{"compound": "AuNO3", "space_group": "#63", "method": "r2SCAN", "volume [Å³/atom]": 15.9}